The (221) surface of Ru2WLi (Fm-3m) was studied in r2SCAN, where its work function equals 3.93 eV.
Within r2SCAN+rVV10, AsS2 (C2) (remark: no self-trapped carrier was found) is found to have a self-trapping energy for holes of 0.00 eV.